## potassium rubidium manganese fluoride KRbMnF₅ in Pmmm
LDA+U results
calculated E_g: 1.69 eV

## HMgOF in Pmn2₁
r²SCAN-L results
calculated E_g: 5.44 eV

## nickel zinc nitride Ni₆Zn₂N in Fm3̄m, (111) face, film thickness 4.2 Å
PBEsol results
calculated E_g: 0.00 eV

## GeO₂ in Pna2₁
HSEsol results
calculated E_g: 5.61 eV
experiment: GeO2 (rutile, P42/mnm): band gap 4.68 eV

## iridium copper boride IrCuB in Fdd2
HSE06 results
calculated E_g: 0.00 eV

## CmAs, (001)-cut slab, ca. 12 Å thick
HISS results
calculated E_g: 0.00 eV

## MgSbSe₂Br, (110)-cut slab, approximately 11 Å thick, indexed in the ordered unit cell, with Cl on the outermost Br sites
HSE06 results
calculated E_g: 2.29 eV

## InAlGa₂As₂P₂ in Pm
PBEsol results
calculated E_g: 0.93 eV